Computed values

MACE-MPA-0 (machine-learned potential) gives CaNi2AgZn2 (P-3m1, no. 164) a lowest zone-center optical phonon frequency (negative if imaginary) of 83.51 cm-1. HSE06 predicts that Ba5SrTe2Se4 (C2/m) has a theoretical bandgap energy of 2.4 eV. HLE17 gives As4SiS8 (F-43m, no. 216) (at 1 GPa) a theoretical lowest direct band-gap energy E_dir of 1.999 eV. PBEsol predicts that HgZn2SeTe2 (P2, no. 3) has a mean atomic volume of 25 Å3/atom.